Calculated properties

When TaP (I4₁md) (biaxially strained by -1.5% in the (100) plane) is calculated with r2SCAN, the reflectance R at λ = 589 nm is 47.55 %, the index of refraction n for 589 nm light is 4.155, the index of refraction n for 193 nm light is 2.650 and the optical extinction coefficient at a wavelength of 193 nm is 2.493. When IBr3 (P-1) (at 2 GPa) is calculated with DD-r2SCANH, the calculated smallest direct gap is 2.034 eV. We ran TPSS on SnC (P6₃mc) (ε_[11-20] = -0.8%, uniaxial) and found that its harmonic mean of the directional hole effective masses is 0.178 m0. When Ca₃YPt₄ (I4/mmm) is calculated with PBEsol (remark: without LO-TO splitting), the maximum zone-center phonon frequency (no LO-TO splitting) is 260 cm^-1. When Ba6Zn5O15 (R32) is calculated with PBEsol, the cell volume per atom is 14.4 Å3/atom. When PbHg₂SeTe₂ (Cm) is calculated with GLLB-SC, the electron effective mass m* is 0.20 m0. We ran PET-OMat-S (machine-learned potential) on CdTiN₂ (I4₁/amd) and found that its formation energy is -0.43 eV atom⁻¹. When SrN₆ (P2₁/m) is calculated with revM11, the calculated smallest direct gap is 10.35 eV and the median energy of optical excitations is 12.68 eV. When Co₄Au₅ (I4/mmm) is calculated with SevenNet-0 (machine-learned potential), the lowest zone-centre optic mode frequency (negative when imaginary) is 38.89 cm^-1. We ran PBEsol on PtSn₃S₆Se₂ (C2) and found that its crystal density is 5.368 g/cm3, its average nearest-neighbor distance is 2.484 angstrom, its cell parameter a is 12.61 angstrom, its unit-cell edge length b is 7.309 angstrom, its cell parameter along the c axis is 7.350 angstrom and its conventional-cell β is 124.6 deg. We ran PET-OMat-S (machine-learned potential) on TaRhAuZn (I-4m2) (remark: without LO-TO splitting) and found that its maximum zone-center phonon frequency (no LO-TO splitting) is 176 cm^-1. We ran PET-OMat-S (machine-learned potential) on La3FeAl2O9 (Cmmm) (remark: without LO-TO splitting) and found that its maximum zone-center phonon frequency (no LO-TO splitting) is 733 cm^-1. When BaTa₄C₆ (P4/mmm) is calculated with PBEsol, the mean density of states in a window of roughly ±0.4 eV centred on EF is 0.551 states/eV per atom, the G_Hill is 54.17 GPa, the Hill-averaged Young's modulus is 147.3 GPa, the single-crystal elastic constant C11 is 341.6 GPa, the single-crystal elastic constant C12 is 100.5 GPa and the single-crystal elastic constant C13 is 107.2 GPa. We ran GAM on Pb₄As₂O (I4mm) (remark: without LO-TO splitting) and found that its maximum zone-center phonon frequency (no LO-TO splitting) is 291 cm^-1. We ran r2SCAN on TaNb2MoC4 (Cm) (+1.8% shear strain between [100] and [010]) and found that its average nearest-neighbor distance is 2.188 angstrom, its minimum first-shell distance around Nb is 2.180 angstrom and its distance from niobium to the furthest atom in its first coordination sphere is 2.308 angstrom. When TiW₆Al (R-3m) is calculated with PET-OMat-S (machine-learned potential), the formation energy is 0.03 eV atom⁻¹.